{"formula": "4H-carborundum", "case": "interstitial silicon, 4H polytype, charge -2, on the Si site with 4 C at 1.88 to 1.89 Å, atom: Si with 2 C at 1.83 to 1.90 Å and 4 Si at 2.03 to 2.56 Å, part of the defect", "xc": "HSE06 ΔSCF on r2SCAN geometries", "remark": "such values missed their lab check; the frozen core may make Si's shifts 10 to 20% too large", "Si 2p BE shift referenced to the mean over Si sites in the pristine host [eV]": -3.22}
{"formula": "amorphous TiO2 with 4.1×10¹⁴ OH/cm²", "case": "reaction O-H* + Ru(tmm)(CO)3 → O-Ru(CO)3(tmm·H)* (Ru(tmm)(CO)3 = tricarbonyl(trimethylenemethane)ruthenium) at a full inhibitor layer of bis(dimethylamino)dimethylsilane (bound by SiMe2(NMe2)2 + H* → SiC4H12N* + C2H7N; 2.0 per nm²), less one molecule per cell,, lateral cell area 1.46 nm², under 10 Pa of gas", "xc": "transition-state theory on HSE06-D3(BJ)//r2SCAN+rVV10", "remark": "not checked against measurements; one patch of a glass that a learned potential made; the product can fall back, so it assumes a further step that takes 1 s; with estimated vibrations", "log10 of the site-normalized net reaction rate in s⁻¹ at 150 °C, with competing channels neglected": -6.3, "log10 of the site-normalized net reaction rate in s⁻¹ at 250 °C, with competing channels neglected": -7.5, "log10 of the site-normalized net reaction rate in s⁻¹ at 350 °C, with competing channels neglected": -8.5}
{"formula": "the reactant complex of the gas-phase abstraction InF3 + SiCl3 → InF2 + SiCl3F", "case": "doublet", "xc": "ωB97M-V//ωB97X-D3(BJ)", "remark": "not checked against measurements", "ΔH(298 K) relative to separated reactants [kJ mol⁻¹]": -41.4}
{"formula": "alpha-aluminium oxide", "sg": "R-3c", "case": "hydrogen–vacancy complex (H_i–V_O), most stable configuration of each charge state", "xc": "HSE06", "remark": "it may have changed its form; not checked against measurements", "Fermi level above EV at which the stable charge state changes between -1 and -3, with -2% biaxial strain in the (001) plane [eV]": 7.916}
{"formula": "180° wall between polar domains on the (10-10) plane of wurtzite ZnS", "case": "IDB* zigzag inversion domain boundary, -4% biaxial strain perpendicular to the c axis", "xc": "LDA on r2SCAN+rVV10 geometries", "remark": "not checked against measurements", "DW energy [mJ/m²]": 235.7, "domain-wall migration barrier per unit area [mJ/m²]": 388.9}
{"formula": "tetragonal (P42/nmc) ZrO2 co-doped with 12.5 at.% Gd and 12.5 at.% Ta (cation basis)", "case": "0 GPa, Zr24Gd4Ta4O64 quasirandom supercell, single configuration", "xc": "r2SCAN+rVV10", "average effective coordination number of Gd": 7.8, "d_mean(Gd), bond length [Å]": 2.345, "average effective coordination number of Zr": 6.7, "d_mean(Zr), bond length [Å]": 2.156, "average effective coordination number of Ta": 4.8, "d_mean(Ta), bond length [Å]": 1.946}
{"formula": "zinc-blende boron monophosphide", "case": "magnesium replacing boron, net charge -1 e", "xc": "PBEsol", "Mg self-force constant (same in all directions) [eV/Å²]": 14.8}
{"formula": "gaseous In(NCO)3", "xc": "PBE0-D3(BJ)", "R(In-N), central atom-ligand [Å]": 2.000, "IAO net atomic charge on the central indium atom [e]": 1.37, "atoms-in-molecules (AIM) charge of the central In atom [e]": 1.84}
{"formula": "monolayer SnSe (SnS type)", "case": "strained by +4% along armchair and clamped along zigzag, atoms relaxed from a polar structure", "xc": "r2SCAN+rVV10", "remark": "not checked against measurements", "normal component of the 2D stress tensor along armchair (tension-positive convention) [N/m]": 0.61, "σ_2D along the zigzag direction (tensile > 0) [N/m]": 0.69}
{"formula": "elementary step Al(CH3)I2* + * → AlI2* + CH3* on Cu(111)", "xc": "optB88-vdW//rev-vdW-DF2", "remark": "this method puts whole depositions too far uphill", "reaction energy relative to isolated adsorbed species, without coadsorbate interactions [eV]": 1.07}
{"formula": "GaN (wurtzite), B content 4.17% of cation sites", "case": "(0001) film, εxx = εyy = -3%, single SQS cell (Ga46B2N48)", "xc": "LDA", "remark": "not checked against measurements", "cell parameter a [Å]": 3.033, "c-axis lattice constant [Å]": 5.176}
{"formula": "Si2H6/NiSi(010), clean surface, Pnma setting (b shortest)", "case": "coverage 0.89 per nm², reacted: split into Si2H4 (on Ni) and 2 × H (on Si), 2 Si-H bonds opened", "xc": "RPBE", "remark": "not checked against measurements; the thin slab distorts; the surface is metastable, as it has a lower form; other products may be lower", "ΔE_ads, reactive, from the gas phase (exothermic < 0) [eV]": -1.40}
{"formula": "amorphous In-Ga-Zn oxide (In:Ga:Zn = 3:1:2)", "case": "Zn atom (bonded to 4 O at 1.96 to 2.07 Å), defect-free, quenched sample 3", "xc": "LAK on r2SCAN geometries", "remark": "such values missed their lab check; a learned potential made the glass", "⁶⁷Zn NMR quadrupolar coupling parameter C_Q [MHz]": 19.6}
{"formula": "amorphous indium gallium zinc oxide with an atomic ratio of In:Ga:Zn = 2:1:2", "case": "O atom (bonded to 1 In, 1 Ga and 2 Zn; 2.85 Å from the defect) at an O vacancy holding one H (charge +1; as H on metal; the missing O was bonded to 1 In, 1 Ga and 1 Zn; nearest metals Ga at 1.6 Å, Zn at 2.0 Å, In at 2.4 Å, Zn at 3.5 Å and Zn at 3.7 Å)", "xc": "LAK on r2SCAN geometries", "remark": "such values missed their lab check; a learned potential made the glass", "nuclear quadrupole coupling constant C_Q of ¹⁷O [MHz]": -2.89}
{"formula": "gaseous MoO2(OMe)2", "xc": "PBE0-D3(BJ)", "d_min(Mo-O), central atom to ligand [Å]": 1.680, "max. Mo-O bond length (central atom to ligand) [Å]": 1.855, "IAO net atomic charge on the central molybdenum atom [e]": 1.82, "atoms-in-molecules (AIM) charge of the central Mo atom [e]": 2.71}
{"formula": "amorphous In-Ga-Zn oxide (In:Ga:Zn = 10:1:1)", "case": "Zn atom (bonded to 4 O; 3.41 Å from the defect) at an O vacancy holding one H (charge +1; as H on metal; the missing O was bonded to 4 In; nearest metals In at 2.2 Å, In at 2.2 Å, In at 2.5 Å, In at 3.1 Å and Zn at 3.4 Å)", "xc": "HSE06 on r2SCAN geometries", "remark": "such values missed their lab check; a learned potential made the glass", "⁶⁷Zn NMR quadrupolar coupling parameter C_Q [MHz]": -16.5}
{"formula": "perovskite polymorph of CaHfO3", "case": "(001) film, -1% epitaxial strain, P21/m phase, pseudocubic a ≤ b, monodomain, at constant strain and T = 0 K", "xc": "r2SCAN+rVV10 with PBEsol's Born charges and ε∞", "remark": "not checked against measurements", "average static dielectric constant": 25.6, "out-of-plane static dielectric constant": 24.9, "static dielectric constant ε0 in the a direction": 20.7, "zero-frequency dielectric constant for E ∥ b": 31.3, "zero-frequency relative permittivity for E ∥ c": 24.9}
{"formula": "H-passivated Si(100)-2×1 with each dimer atom bonded to one H", "case": "reaction Hacac → acac* + H* (by O-H scission, opening one of the surface's Si-Si bonds; Hacac = acetylacetone (enol)), simulation cell cross-section 1.18 nm²", "xc": "optB88-vdW//r2SCAN+rVV10", "remark": "not checked against measurements", "annealed-surface reaction energy, separated reactants to adsorbed products [eV]": -0.75}
{"formula": "single Ca atom on suspended graphene with a one-ring pore (six C atoms removed) and O substituted at its 6 rim sites", "case": "where the adatom comes to rest", "xc": "r2SCAN+rVV10", "QB(Ca) [e]": 1.14, "shortest Ca-O distance [Å]": 2.79}
{"formula": "an isolated pair of neutral Mg and Sc atoms", "case": "lowest electronic state found, relative to the separate atoms", "xc": "scalar-relativistic r2SCAN", "remark": "not checked against measurements", "pair interaction energy at an interatomic distance of 2.8 Å [eV]": -0.254}
{"formula": "free-standing (011) slab of polar orthorhombic (Pca21) ZrO2 with 8 cation layers", "case": "polar axis along c, 3 O per surface replaced by 2 F each, per 38 Å² cell", "xc": "PBEsol on r2SCAN+rVV10 geometries", "remark": "not checked against measurements", "bulk energy difference ΔE, parent phase minus monoclinic (P21/c) phase [meV per cation]": 52.3, "vacuum level of the positively polarized surface relative to the negatively polarized surface [eV]": -1.58}
{"formula": "low-density a-InGaZnO4 model with ρ = 5.24 g·cm⁻³", "case": "O atom (bonded to 1 In, 1 Ga and 1 Zn at 1.85 to 2.14 Å), non-defective cell, melt-quench realization 1", "xc": "r2SCAN with semicore states", "remark": "such values missed their lab check; a learned potential made the glass", "nuclear quadrupole coupling constant C_Q of ¹⁷O [MHz]": 3.74}
{"formula": "As-substituted 2H-WSe2 (P63/mmc, 2.08% of Se replaced, N_As = 6.7×10²⁰ cm⁻³)", "case": "layered bulk, neutral dopants in a periodic supercell, undoped r2SCAN+rVV10 lattice parameters, without SOC", "xc": "LAK on r2SCAN+rVV10 geometries", "remark": "the same calculation in HSE06 missed its lab check; the sampled k-points may miss some valleys", "optical effective mass for the same hole doping modelled by a uniform neutralising background instead of dopants [m0]": 0.830, "unscreened free-carrier plasma energy of the dopant-free host under p-type jellium doping to the same carrier concentration [eV]": 1.06}
{"formula": "amorphous indium gallium zinc oxide with an atomic ratio of In:Ga:Zn = 1:3:2", "case": "O atom (bonded to 2 Ga and 1 Zn at 1.82 to 1.92 Å), non-defective cell, melt-quench realization 3", "xc": "r2SCAN with semicore states", "remark": "such values missed their lab check; a learned potential made the glass", "nuclear quadrupole coupling constant C_Q of ¹⁷O [MHz]": 4.90}